Computed values

compound; space group; system; method; remark; result
Al3 Ir1 Mn2; P4/mmm, No. 123; -; DFT-r2SCAN; doubtful: it relaxed to a cell whose proportions differ from the given one's by over 8%; atomic volume 13.6 Å³ per atom
Cu1 Pt2 Sc1; P4/mmm, No. 123; -; DFT-r2SCAN; -; atomic volume 15.1 Å³ per atom
WSe3O12; C2; +1% uniaxial strain along [001]; DFT-PBEsol; -; atomic volume 9.9 Å³ per atom
D019 Fe3Ga; -; spins 120° order; DFT-r2SCAN; doubtful; energy referenced to the calculation started from parallel spins 361.5 meV per Fe atom